| Compound | Symmetry | Case | Theory | Remark | E_surf [J m⁻²] |
|---|---|---|---|---|---|
| Cu2O3 | Fdd2 | (001) surface | r²SCAN | may be polar | 0.92 |
| triclinic Dy15AsO24 | P1 | (-311)-oriented surface | r²SCAN | - | 1.07 |
| trigonal Y6Nb3C8 | P-31m | (2-1-11)-oriented surface | r²SCAN | - | 1.01 |
| trigonal MgNb2O6 | P-31m | (0001)-oriented surface | r²SCAN | - | 0.60 |
| Mg3Zr2S5 | P63/mmc | (10-10) surface | r²SCAN | - | 1.02 |
| tetragonal Mg11Zn4CrS16 | I4/mmm | (100)-oriented surface | r²SCAN | - | 0.47 |
| AgVWO6 | P-1 | (101) surface | r²SCAN | - | 0.39 |
| monoclinic Cs8(SH)4(SeH)3F | Pm | (11-1)-oriented surface | r2SCAN+rVV10 | - | 0.24 |
| tetragonal Si2BP | I-42d | (213)-oriented surface | r²SCAN | may be polar | 1.85 |
| BaCN2 | I4/mcm | (001) surface | r²SCAN | - | 0.68 |
| CaAu3Ga4 | P4/mmm | (100) surface | r2SCAN+rVV10 | - | 1.09 |
| monoclinic Mg2Ti18Al4C15 | C2/m | (001)-oriented surface | r²SCAN | - | 0.96 |
| tetragonal Ba2HfZrN4 | I-4 | (101)-oriented surface | r²SCAN | perhaps lowered by a distortion | 1.28 |
| trigonal IrCuGa3 | P3m1 | (11-20)-oriented surface | r²SCAN | - | 1.20 |
| TiW4 | I4/mmm | (110) surface | r²SCAN | - | 3.18 |
| monoclinic Cs2Ti2O5 | C2/m | (001)-oriented surface | r²SCAN | - | 0.24 |
| orthorhombic Cr2Mn2SiB4 | Immm | (010)-oriented surface | r²SCAN | - | 1.95 |
| tetragonal ZnPdO2 | P42/mmc | (100)-oriented surface | r²SCAN | - | 1.33 |
| monoclinic ordered Ba0.2Ca0.8Te | C2/m | (31-2)-oriented surface | r2SCAN+rVV10 | - | 0.42 |
| Ir2SiS3 | Pc | (001) surface | r2SCAN+rVV10 | - | 1.56 |
| monoclinic La2RuVO6 | P21/c | (11-1)-oriented surface | r²SCAN | - | 1.52 |
| cubic ScMg3 | Pm-3m | (211)-oriented surface | r²SCAN | - | 1.06 |
| orthorhombic Sc2Hf3Ge4 | Pnma | (100)-oriented surface | r²SCAN | - | 1.62 |
| TiMoN2 | Imm2 | (001) surface | r²SCAN | - | 2.97 |